DFT results

Crystal  Method  Remark  Result
melt-quenched amorphous Ti0.62Hf0.21Si0.17O2  r2SCAN with HSE06's shift  a learned potential made the glass  calculated optical band gap Eg from the Tauc plot 4.22 eV; n(633 nm) 2.197
melt-quenched amorphous Zr0.59Y0.35Ti0.06O1.825  r2SCAN with HSE06's shift  a learned potential made the glass  calculated optical band gap Eg from the Tauc plot 4.82 eV; n(633 nm) 2.118
amorphous Hf70Ga30 oxide  r2SCAN with HSE06's shift  a learned potential made the glass  calculated optical band gap Eg from the Tauc plot 5.20 eV; n(633 nm) 2.038
melt-quenched amorphous In0.49Si0.25Sn0.19Ga0.07O1.72  r2SCAN with HSE06's shift  a learned potential made the glass  calculated optical band gap Eg from the Tauc plot 2.89 eV; n(633 nm) 1.925
amorphous Hf59Al30Ti11 oxide  r2SCAN with HSE06's shift  a learned potential made the glass  calculated optical band gap Eg from the Tauc plot 4.27 eV; n(633 nm) 2.002
amorphous Si75P25 oxide  r2SCAN with HSE06's shift  a learned potential made the glass  calculated optical band gap Eg from the Tauc plot 7.96 eV; n(633 nm) 1.470
melt-quenched amorphous Si0.57Al0.37B0.06O1.785  r2SCAN with HSE06's shift  a learned potential made the glass  calculated optical band gap Eg from the Tauc plot 6.41 eV; n(633 nm) 1.520
melt-quenched amorphous Sb43Se57  r2SCAN with HSE06's shift  a learned potential made the glass; this method failed a lab check: Tauc gap, between like materials  calculated optical band gap Eg from the Tauc plot 1.16 eV
amorphous Ge40As10Te50  r2SCAN with HSE06's shift  a learned potential made the glass; this method failed a lab check: Tauc gap, between like materials  calculated optical band gap Eg from the Tauc plot 0.359 eV
amorphous Hf64Al36 oxynitride with 47% N  r2SCAN with HSE06's shift  a learned potential made the glass  calculated optical band gap Eg from the Tauc plot 3.50 eV; n(633 nm) 2.284
melt-quenched amorphous Sb11Se19Si50Te20  r2SCAN with HSE06's shift  a learned potential made the glass; this method failed a lab check: Tauc gap, between like materials  calculated optical band gap Eg from the Tauc plot 1.17 eV
melt-quenched amorphous La0.54Hf0.24Al0.22OxNy (N/(N+O) = 0.48)  r2SCAN with HSE06's shift  a learned potential made the glass  calculated optical band gap Eg from the Tauc plot 3.18 eV; n(633 nm) 2.345
melt-quenched amorphous Hf0.76Y0.18La0.06OxNy (N/(N+O) = 0.24)  r2SCAN with HSE06's shift  a learned potential made the glass  calculated optical band gap Eg from the Tauc plot 3.77 eV; n(633 nm) 2.239
melt-quenched amorphous Ge13Sb19Sn14Te54  r2SCAN with HSE06's shift  a learned potential made the glass; this method failed a lab check: Tauc gap, between like materials  calculated optical band gap Eg from the Tauc plot 0.430 eV
melt-quenched amorphous B0.46Na0.28Si0.26O1.35  r2SCAN with HSE06's shift  a learned potential made the glass  calculated optical band gap Eg from the Tauc plot 6.70 eV; n(633 nm) 1.482
melt-quenched amorphous Hf0.54Ti0.35Ta0.11O2.055  r2SCAN with HSE06's shift  a learned potential made the glass  calculated optical band gap Eg from the Tauc plot 4.27 eV; n(633 nm) 2.210
melt-quenched amorphous As50Se24Te26  r2SCAN with HSE06's shift  a learned potential made the glass; this method failed a lab check: Tauc gap, between like materials  calculated optical band gap Eg from the Tauc plot 0.997 eV
melt-quenched amorphous Ge14S66Sb20  r2SCAN with HSE06's shift  a learned potential made the glass; this method failed a lab check: Tauc gap, between like materials  calculated optical band gap Eg from the Tauc plot 2.22 eV
melt-quenched amorphous Hf0.74La0.18Si0.08O1.91  r2SCAN with HSE06's shift  a learned potential made the glass  calculated optical band gap Eg from the Tauc plot 5.52 eV; n(633 nm) 2.044
amorphous Sb20In17Si6Se57  r2SCAN with HSE06's shift  a learned potential made the glass; this method failed a lab check: Tauc gap, between like materials  calculated optical band gap Eg from the Tauc plot 1.23 eV
amorphous Si33Ge32Te35  r2SCAN with HSE06's shift  a learned potential made the glass; this method failed a lab check: Tauc gap, between like materials  calculated optical band gap Eg from the Tauc plot 0.660 eV
melt-quenched amorphous B0.7Si0.3O1.65  r2SCAN with HSE06's shift  a learned potential made the glass  calculated optical band gap Eg from the Tauc plot 8.20 eV; n(633 nm) 1.455
melt-quenched amorphous Al0.8B0.2O1.5  r2SCAN with HSE06's shift  a learned potential made the glass  calculated optical band gap Eg from the Tauc plot 5.92 eV; n(633 nm) 1.650
melt-quenched amorphous Hf0.84Si0.08Ta0.08O2.04  r2SCAN with HSE06's shift  a learned potential made the glass  calculated optical band gap Eg from the Tauc plot 5.17 eV; n(633 nm) 2.076
melt-quenched amorphous In12Sb48Te40  r2SCAN with HSE06's shift  a learned potential made the glass; this method failed a lab check: Tauc gap, between like materials  calculated optical band gap Eg from the Tauc plot 0.383 eV
amorphous As35Si6Te59  r2SCAN with HSE06's shift  a learned potential made the glass; this method failed a lab check: Tauc gap, between like materials  calculated optical band gap Eg from the Tauc plot 0.730 eV
melt-quenched amorphous Ge48Se38Te14  r2SCAN with HSE06's shift  a learned potential made the glass; this method failed a lab check: Tauc gap, between like materials  calculated optical band gap Eg from the Tauc plot 0.847 eV
amorphous Al61Si25B14 oxide  r2SCAN with HSE06's shift  a learned potential made the glass  calculated optical band gap Eg from the Tauc plot 6.17 eV; n(633 nm) 1.600
melt-quenched amorphous Zr0.91Si0.09O2  r2SCAN with HSE06's shift  a learned potential made the glass  calculated optical band gap Eg from the Tauc plot 5.16 eV; n(633 nm) 2.118
melt-quenched amorphous Ge27Se73  r2SCAN with HSE06's shift  a learned potential made the glass; this method failed a lab check: Tauc gap, between like materials  calculated optical band gap Eg from the Tauc plot 1.93 eV
melt-quenched amorphous Zr0.88Hf0.05Te0.07O2  r2SCAN with HSE06's shift  a learned potential made the glass  calculated optical band gap Eg from the Tauc plot 4.57 eV; n(633 nm) 2.195
melt-quenched amorphous Si0.6Ba0.4O1.6  r2SCAN with HSE06's shift  a learned potential made the glass  calculated optical band gap Eg from the Tauc plot 6.06 eV; n(633 nm) 1.642